Computed values

AgAuTeSe3 in P21/m, p-type conduction
functional: r2SCAN+SOC
remark: The undoped crystal's own electrons and holes change the coefficient by 10 μV/K or more up to 10¹⁹ per cm³ at 300 K, up to 10²⁰ at 600 K and up to 10²⁰ at 900 K, and the second set's often at heavier doping and lower temperature too. Those values hang on the overlap, and on giving electrons and holes the same relaxation time. r2SCAN can close a real gap. HSE06 gives these bands a gap of 0.28 eV
S at carrier concentration 1e+18 cm⁻³ and T = 600 K: 15 μV K⁻¹
S at carrier concentration 1e+19 cm⁻³ and T = 600 K: 37 μV K⁻¹
S at carrier concentration 1e+20 cm⁻³ and T = 600 K: 116 μV K⁻¹
S at carrier concentration 1e+21 cm⁻³ and T = 600 K: 56 μV K⁻¹

ordered Hf0.5Zr0.5O2 in I41/a, p-type conduction
functional: HSE06+SOC
maximum PF/τ at 300 K: 53 ×10¹⁰ W/(m K² s)
maximum PF/τ at 600 K: 87 ×10¹⁰ W/(m K² s)
maximum PF/τ at 900 K: 100 ×10¹⁰ W/(m K² s)

YPS4 in I41/acd
functional: r²SCAN
percent change in lattice parameter a per 1% change in volume: 0.39
percent c-axis strain at 1% volumetric strain: 0.23

AgMgRhF6 in P-31c, electrons in the conduction band
functional: HSE06+SOC
remark: The electrons are so heavy that they may hop rather than move in bands, which the calculation assumes
S at carrier concentration 1e+18 cm⁻³ and T = 600 K: -834 μV K⁻¹
S at carrier concentration 1e+19 cm⁻³ and T = 600 K: -636 μV K⁻¹
S at carrier concentration 1e+20 cm⁻³ and T = 600 K: -437 μV K⁻¹
S at carrier concentration 1e+21 cm⁻³ and T = 600 K: -238 μV K⁻¹

ordered Cd0.25Zn0.75O in Pmn21
functional: r²SCAN
longitudinal piezoelectric e constant maximised over direction: 1.35 C/m2
highest longitudinal piezoelectric charge constant d: 16.1 pC/N
largest piezoelectric shear constant d: 22.4 pC/N
magnitude of the piezoelectric charge constant under hydrostatic pressure: 0.3 pC/N
longitudinal g_max: 128 mV m/N
maximum thickness-mode electromechanical coupling coefficient k_t²: 9.3 %

BaSr2CrO5 in I4/mcm
functional: r2SCAN+U
ω_max: 792 cm^-1
ωLO,max at Γ: 786 cm^-1
mean vibrational frequency: 273 cm^-1
TD derived from the average phonon frequency: 523 K
max. phononic bandgap width: 286 cm^-1
ZPVE: 50.7 meV per atom

Ag2SiTe3 in Cmc21, calculated at 300 K
functional: r2SCAN+rVV10
100 × F_cubic/F_harmonic at classical thermal displacements: 23
100 × τ_4ph⁻¹/τ_total⁻¹ for heat-carrying modes: 30
wave-like tunneling share of κL in percent: 18

barium metaniobate in C2/m, calculated at 600 K
functional: r²SCAN
frequency below which phonons contribute 50% of κL: 75 cm^-1
frequency below which phonons contribute 90% of κL: 584 cm^-1